Computed values

[r2SCAN+rVV10] tetragonal Bi2Eu (I4_1/amd): states at the Fermi level per eV per atom of its element (Eu 5d) = 0.20, states at the Fermi level per eV per atom of its element (Eu 4f) = 0.42, states at the Fermi level per eV per atom of its element (Bi 6s) = 0.026, states at the Fermi level per eV per atom of its element (Bi 6p) = 0.35
[HSE06] orthorhombic AlFe2YSr2O7 (Ima2): sizes of the largest moments within atomic spheres (Fe) = 3.30 μB